{"formula": "barium bismuth niobium oxide Ba₂BiNbO₆", "sg": "P4/mmm", "xc": "DFT-PBEsol", "remark": "doubtful: it includes the strain energy of another functional's geometry", "formation energy per atom [eV/atom]": -2.39}
{"formula": "RuPt3Ni4Si8", "sg": "Pm", "xc": "DFT (LDA)", "remark": "doubtful: it includes the strain energy of another functional's geometry", "formation energy per atom [eV/atom]": -0.64}
{"formula": "cobalt platinum silicide CoPt₃Si₄", "sg": "Pm", "xc": "DFT-PBEsol", "formation energy per atom [eV/atom]": -0.74}
{"formula": "lithium thallium bismuth chloride Li₂TlBiCl₆", "sg": "Fm3̄m", "xc": "PET-OMAD-S (machine-learned potential)", "formation energy per atom [eV/atom]": -1.00}